Calculated properties

formula & system & functional & remark & result \\
\hline
low-density amorphous structure of InGaZnO4 at 5.24 grams per cubic centimetre & Ga atom (bonded to 5 O; to 4 O without the defect; 3.96 Å from the defect) at an O vacancy holding two H (charge 0; as two H on metals; the missing O was bonded to 1 In, 1 Ga and 1 Zn; nearest metals Ga at 1.7 Å, Zn at 2.0 Å, In at 2.6 Å, Zn at 3.0 Å and In at 3.6 Å) & r²SCAN & such values missed their lab check; a learned potential made the glass; includes a lasting rearrangement of the glass; the sign means little, as η is near 1 & ⁷¹Ga C_Q -22.8 MHz; quadrupole asymmetry parameter η 0.98 \\
amorphous In-Ga-Zn oxide (In:Ga:Zn = 3:2:1) & Ga atom (bonded to 5 O at 1.82 to 2.07 Å), defect-free, quenched sample 8 & r²SCAN & such values missed their lab check; a learned potential made the glass & ⁷¹Ga C_Q -17.4 MHz; quadrupole asymmetry parameter η 0.42 \\
amorphous mixed oxide of indium, gallium and zinc in the atomic proportions 1:4:1 & Ga atom (bonded to 5 O at 1.86 to 2.09 Å), defect-free quenched configuration #6 & r²SCAN & such values missed their lab check; a learned potential made the glass & ⁷¹Ga C_Q 20.0 MHz; quadrupole asymmetry parameter η 0.59 \\
amorphous mixed oxide of indium, gallium and zinc in the atomic proportions 2:3:1 & Ga atom (bonded to 4 O; 2.44 Å from the defect) at interstitial H (charge +1; as a hydroxyl; nearest metals Ga at 2.4 Å, Ga at 2.5 Å, Ga at 2.6 Å, In at 2.8 Å and Zn at 2.8 Å) & LAK on r2SCAN geometries & such values missed their lab check; a learned potential made the glass & ⁷¹Ga C_Q 22.0 MHz \\
amorphous Ga-Zn oxide (Ga:Zn = 2:1) & Ga atom (bonded to 4 O; 3.54 Å from the defect) at an O vacancy (charge +2; the missing O was bonded to 3 Ga; nearest metals Ga at 2.5 Å, Ga at 3.3 Å, Zn at 3.3 Å, Zn at 3.4 Å and Ga at 3.5 Å) & HSE06 on r2SCAN geometries & such values missed their lab check; a learned potential made the glass; includes a lasting rearrangement of the glass & ⁷¹Ga C_Q -20.9 MHz \\
amorphous mixed oxide of indium, gallium and zinc in the atomic proportions 1:1:2 & Ga atom (bonded to 4 O; 3.81 Å from the defect) at an O vacancy holding one H (charge +1; as H on metal; the missing O was bonded to 1 Ga and 3 Zn; nearest metals Zn at 1.8 Å, Zn at 1.8 Å, Zn at 2.2 Å, Ga at 2.7 Å and Zn at 3.3 Å) & r²SCAN & such values missed their lab check; a learned potential made the glass; the sign means little, as η is near 1 & ⁷¹Ga C_Q -18.7 MHz; quadrupole asymmetry parameter η 0.90 \\
amorphous In-Ga oxide (In:Ga = 1:1) & Ga atom (bonded to 4 O at 1.82 to 1.95 Å), defect-free, quenched sample 5 & r²SCAN & such values missed their lab check; a learned potential made the glass & ⁷¹Ga C_Q 25.3 MHz; quadrupole asymmetry parameter η 0.39 \\
In-Ga-O in the amorphous phase (In:Ga at. ratio 2:1) & Ga atom (neighbours O at 1.82, 1.86 and 1.90 Å; H at 1.53 Å; nearest metal In at 3.00 Å; 1.53 Å from the defect) at an O vacancy holding one H (charge -1; as H on metal; the missing O was bonded to 2 In and 2 Ga; nearest metals In at 1.6 Å, In at 2.0 Å, Ga at 2.2 Å, Ga at 3.0 Å and Ga at 3.3 Å) & r²SCAN & such values missed their lab check; a learned potential made the glass; it may ionize in a larger cell; metals trap two of the electrons, and in HSE06 such forms are almost never as stable as charge +1; includes a lasting rearrangement of the glass & ⁷¹Ga C_Q 24.4 MHz; quadrupole asymmetry parameter η 0.62 \\
amorphous Ga2O3 & Ga atom (bonded to 5 O; to 4 O without the defect; 3.20 Å from the defect) at an O vacancy (charge +2; the missing O was bonded to 3 Ga; nearest metals Ga at 1.9 Å, Ga at 2.4 Å, Ga at 2.7 Å, Ga at 3.0 Å and Ga at 3.2 Å) & LAK on r2SCAN geometries & such values missed their lab check; a learned potential made the glass & ⁷¹Ga C_Q -16.3 MHz \\
In-Ga-O in the amorphous phase (In:Ga at. ratio 1:2) & Ga atom (bonded to 5 O at 1.88 to 2.03 Å), defect-free quenched configuration #5 & r²SCAN & such values missed their lab check; a learned potential made the glass & ⁷¹Ga C_Q -14.3 MHz; quadrupole asymmetry parameter η 0.34 \\
amorphous Ga-Zn oxide (Ga:Zn = 1:2) & Ga atom (bonded to 4 O; 3.67 Å from the defect) at an O vacancy holding one H (charge -1; as H on metal; the missing O was bonded to 3 Ga; nearest metals Ga at 1.5 Å, Ga at 1.9 Å, Ga at 2.0 Å, Zn at 2.5 Å and Zn at 3.4 Å) & HSE06 on r2SCAN geometries & such values missed their lab check; a learned potential made the glass; it may ionize in a larger cell; metals trap two of the electrons, and in HSE06 such forms are almost never as stable as charge +1; the sign means little, as η is near 1 & ⁷¹Ga C_Q -8.3 MHz \\
amorphous mixed oxide of indium, gallium and zinc in the atomic proportions 2:1:3 & Ga atom (bonded to 4 O; 3.06 Å from the defect) at an O vacancy holding one H (charge -1; as H on metal; the missing O was bonded to 2 In, 1 Ga and 1 Zn; nearest metals In at 1.8 Å, In at 2.2 Å, Ga at 2.4 Å, Zn at 2.8 Å and Zn at 3.4 Å) & HSE06 on r2SCAN geometries & such values missed their lab check; a learned potential made the glass; it may ionize in a larger cell; metals trap two of the electrons, and in HSE06 such forms are almost never as stable as charge +1; includes a lasting rearrangement of the glass & ⁷¹Ga C_Q -9.4 MHz \\